Simulation summary

Crystal & Symmetry & System & Functional & Remark & Result \\
\hline
ZrSi & Cmmm, orthorhombic & - & GGA-PBEsol & - & average DOS within approximately ±0.2 eV of the Fermi level 0.471 states/eV per atom; mean Fermi speed 4.692 10⁵ m/s \\
BiSb3Te6 & - & sheet & LAK & - & E$_{vac}$ − E$_{CBM}$ 4.14 eV \\
CuCdH$_{2}$F$_{2}$ & Cmmm, orthorhombic & - & rev-vdW-DF2 & - & atomic volume 11.1 Å^3/atom \\
In$_{4}$CdMgS$_{8}$ & F$\bar{4}$3m, cubic & using the MgCdIn$_{4}$Se$_{8}$ cell parameters & GGA-PBE & - & calculated minimum direct energy gap 0.590 eV \\
TiYO$_{3}$ & Pm$\bar{3}$m, cubic & - & r²SCAN & - & average DOS within approximately ±0.2 eV of the Fermi level 0.383 states/eV per atom \\
Cd$_{2}$AsCl & P3m1, trigonal & P = 4.5 GPa & GGA-PBE & - & atomic volume 25.6 Å^3/atom \\
Cd2AsI & P3m1 & - & PBE+D3(BJ) & doubtful & elastic stiffness c44 1.96 GPa; ν$_{VRH}$ 0.406 \\
Sn$_{2}$Cu$_{3}$Ni$_{2}$Co & Pm, monoclinic & uniaxially strained by -3% along [100] & DFT-LDA & - & average DOS within approximately ±0.2 eV of the Fermi level 0.594 states/eV per atom; E$_{strain}$ 4.589 meV per atom; axial stress under uniaxial loading (tensile positive) -3.720 GPa \\
ZrN & P6$_{3}$/mmc, hexagonal & - & LDA (VWN) & - & average DOS within approximately ±0.2 eV of the Fermi level 0.350 states/eV per atom; mean Fermi speed 5.609 10⁵ m/s \\
Hf$_{5}$Si$_{3}$ & P6$_{3}$/mcm, hexagonal & using the Ti$_{5}$Si$_{3}$ cell parameters & GGA-PBEsol & - & average nearest-neighbor distance ⟨d$_{NN}$⟩ 2.552 Å; Hf-site bond distance averaged over the first neighbor shell 2.868 Å \\
Al$_{3}$Ga & C2/m, monoclinic & +3% biaxial strain parallel to (001) & revPBE & - & atomic volume 17.5 Å^3/atom \\
rutile WO2 & P42/mnm & - & r²SCAN & - & average DOS within approximately ±0.2 eV of the Fermi level 0.287 states/eV per atom \\
In$_{2}$Ni$_{3}$PBr & R3m, rhombohedral & - & GGA-PBEsol & - & elastic stiffness c33 158.4 GPa; elastic stiffness c44 40.08 GPa; ν$_{VRH}$ 0.305; polycrystalline longitudinal elastic wave velocity v$_{l}$ 4.300 km/s; polycrystalline shear wave velocity 2.277 km/s; θ$_{D}$^el 297.3 K \\
SnSi$_{4}$C$_{5}$ & P3m1, trigonal & +1.5% biaxial strain parallel to (0001) & GGA-PBEsol & - & E$_{strain}$ 7.673 meV per atom; average in-plane stress (tensile positive) 7.096 GPa \\
Pt$_{2}$Si & P6$_{3}$/mmc, hexagonal & P = 3 GPa & r²SCAN & - & average DOS within approximately ±0.2 eV of the Fermi level 0.380 states/eV per atom \\
Hf$_{2}$SrBaO$_{6}$ & P4/mmm, tetragonal & shear strain of +4.5% between the [001] and [110] directions & GGA-PBEsol & - & calculated minimum direct energy gap 3.674 eV \\